Computed values

Task: estimate the DFT (PBEsol) result for GeS2 (space group I-42d, #122) (+3% [001] uniaxial strain, lateral dimensions fixed).
Answer: energy difference ΔE with respect to the unstrained lattice 2.612 meV atom⁻¹ and σ (uniaxial, tension positive) 1.179 GPa

Q: What does DFT (PBEsol) give for K2CdGeO4 (space group I-4)?
A: The frequency of the lowest Γ-point optical mode (negative values denote imaginary frequencies) is 77.97 cm⁻¹, the relative permittivity ε_r (electronic contribution, averaged over directions) is 3.280, the static refractive index n(0) averaged over directions is 1.811 and the double refraction (n_e − n_o) is -0.029.

Task: estimate the r2SCAN meta-GGA result for BaCdGeS4 (space group P21/m, #11).
Answer: mean bond length between the Cd site and its 6 nearest neighbours 2.782 Å

Q: What does r2SCAN+rVV10 give for Si4H8N2S2 (space group C2/c, #15) (under biaxial strain of -3% in the (100) plane)?
A: The longest N bond length in the first coordination shell is 1.469 Å and the strain perpendicular to the (100) plane is 2.128 %.

Q: What does r2SCAN meta-GGA give for hafnium indium carbide (Hf2In2C) (space group R-3m, #166) (under biaxial strain of -1.5% in the (0001) plane)?
A: The cell volume per atom is 19 Å^3/atom.

Q: What does SOGGA11 give for Zr3Nb3Ir2 (space group Pmm2) (+1.12% shear strain between [100] and [001])?
A: The N(E) within ~0.2 eV of E_F is 0.863 states/eV per atom.

Q: What does HSE06 hybrid DFT give for tin bismuth sulfide (SnBiS) (space group C2/m, #12)?
A: The computed bandgap energy is 0.0 eV.

Q: What does HISS+SOC give for Ta4IrCu3 (space group Pmmm)?
A: The N(E) within ~0.2 eV of E_F is 0.603 states/eV per atom.

Task: estimate the DFT (PBEsol) result for an ultrathin sheet of zinc iodide (ZnI2).
Answer: ionization potential (IP) 6.0 eV

Task: estimate the DFT (PBEsol) result for barium mercury phosphide (BaHg2P2) (space group P-3m1, #164).
Answer: E_form -0.4 eV per atom

Q: What does HSE06 hybrid DFT give for lithium silver aluminum oxide (Li3AgAl4O8) (space group R-3m, #166)?
A: The computed bandgap energy is 5.3 eV.

Task: estimate the DFT (PBEsol) result for scandium zirconium nitride (Sc3Zr2N4) (space group R-3m, #166).
Answer: N(E) within ~0.2 eV of E_F 0.325 states/eV per atom

Q: What does HSE06 hybrid DFT give for AuCu3-type ScPd3?
A: The computed bandgap energy is 0.0 eV.

Q: What does r2SCAN meta-GGA give for AuGaOS (space group P21/c)?
A: The effective mass of electrons is 0.69 m₀.

Q: What does r2SCAN meta-GGA give for yttrium aluminum oxide (Y6Al3O2) (space group I4/mmm, #139) (lattice fixed to that of Y6In3O2)?
A: The N(E) within ~0.4 eV of E_F is 0.526 states/eV per atom, the VRH shear modulus G is 31.97 GPa, the E_VRH is 80.64 GPa, the C11 is 99.77 GPa, the C12 is 49.21 GPa and the C13 is 32.76 GPa.

Q: What does HSE06 hybrid DFT give for cobalt germanide (CoGe2) (space group I4/mcm, #140)?
A: The N(E) within ~0.2 eV of E_F is 0.261 states/eV per atom, the VRH shear modulus G is 70.45 GPa, the E_VRH is 184.7 GPa, the C11 is 321.5 GPa, the C12 is 76.29 GPa and the C13 is 90.21 GPa.

Q: What does MS-B86bl give for Ga4N2PAs (space group Cm, #8)?
A: The N(E) within ~0.2 eV of E_F is 0.097 states/eV per atom.

Q: What does LAK give for CoPtNi2Si4 (space group Amm2) (Amm2 order with 60% unlike pairs) (remark: doubtful: it includes the strain energy of another functional's geometry)?
A: The energy relative to the I4mm ordering with 100% unlike pairs is 0.068 meV atom⁻¹.

Task: estimate the WC result for ordered Y3Sc0.5In0.5N4 (space group P2/m, #10) (under biaxial strain of -0.5% in the (100) plane).
Answer: computed lowest direct bandgap 0.427 eV

Task: estimate the r2SCAN0 result for β-SnS (under biaxial strain of -1% in the (010) plane).
Answer: computed bandgap energy 1.2 eV
Experimentally, unstrained SnS (Pnma) has a band gap of 1.08 eV (300 K, optical absorption).

Task: estimate the PET-OMAD-S (machine-learned potential) result for indium telluride (In5Te6) (space group C2/m, #12).
Answer: frequency of the lowest Γ-point optical mode (negative values denote imaginary frequencies) 38.41 cm⁻¹

Task: estimate the DFT-LDA result for BF2 (space group P42/mnm, #136).
Answer: N(E) within ~0.2 eV of E_F 0.583 states/eV per atom

Task: estimate the r2SCAN meta-GGA result for PuGa intermetallic (space group Pm-3m, #221).
Answer: N(E) within ~0.2 eV of E_F 2.641 states/eV per atom, mean Fermi speed 1.598 10⁵ m/s, DOS spin polarization near E_F 80.11 %, maximum local spin moment 5.074 Bohr magnetons and E − E(I4/mmm) 88.07 meV atom⁻¹

Q: What does vdW-DF give for copper cadmium oxide (Cu3CdO4) (space group R-3m, #166)?
A: The N(E) within ~0.4 eV of E_F is 0.687 states/eV per atom.

Task: estimate the HSE06 hybrid DFT result for BaCaAg4Ge2S8 (space group P222).
Answer: computed bandgap energy 1.5 eV

Q: What does r2SCAN meta-GGA give for FeCo3Pt intermetallic (space group P21/m, #11) (under 4 GPa)?
A: The cell volume per atom is 12 Å^3/atom.

Q: What does HSE06 hybrid DFT give for ordered Sr2Zn0.5Cd0.5Si2OS6 (space group P-4, #81) (+3% [100] uniaxial strain, lateral dimensions fixed)?
A: The effective mass of electrons is 0.35 m₀.

Q: What does MS-B86bl give for Nb2Si2CGe3 (space group Cmm2, #35) (lattice fixed to that of Pb2Si2CGe3)?
A: The N(E) within ~0.2 eV of E_F is 0.805 states/eV per atom.

Task: estimate the r2SCAN+rVV10 result for CoCu4In intermetallic (space group F-43m, #216) (under biaxial strain of +1.6% in the (001) plane) (remark: doubtful: the average over energy may be far from the value at the Fermi level itself, and can even change the other way).
Answer: N(E) within ~0.2 eV of E_F 0.828 states/eV per atom

Task: estimate the PBEsol+DMFT result for CrB-type NbB (space group Cmcm, #63) (under biaxial strain of +2.25% in the (001) plane).
Answer: largest long-lived d-shell local moment in the paramagnetic state 0.000 Bohr magnetons, largest unscreened (instantaneous) d-shell local moment 1.686 Bohr magnetons and quasiparticle mass enhancement 1.074

Task: estimate the r2SCAN meta-GGA result for ordered Hf0.5Zr0.5IrCoCd (space group P-4m2, #115).
Answer: frequency of the lowest Γ-point optical mode (negative values denote imaginary frequencies) 67.32 cm⁻¹

Task: estimate the SevenNet-0 (machine-learned potential) result for LuGaB2O6 (space group R-3) (-3% biaxial strain in the (0001) plane).
Answer: cell volume per atom 10 Å^3/atom